Computed values

We ran DFT (LDA) on a neutral Hf vacancy in a sheet of HfS2 (36-atom cell) and found that its work function is 6.8 eV.
We ran DFT (PBE) on a (100) slab of B11 TiAg [P4/nmm] (8.7 Å thick) and found that its work function is 3.6 eV.